Simulation summary

monoclinic HfO2 (space group P21/c), interstitial Cu neighboring a Si substitutional on Hf, charge 0, spin 1/2, about C1 symmetry, nucleus: Hf with 7 O at 2.04 to 2.24 Å, 5.13 Å from the atom with the most spin by DD-PBE0 on HSE06 geometries (remark: hardly checked against measurements for such a metal; the isotropic part lacks core polarization) -> isotropic hyperfine coupling constant of ¹⁷⁷Hf 7.14 MHz, dipolar ¹⁷⁷Hf hyperfine coupling constant T (A∥ = a_iso + 2T) 0.58 MHz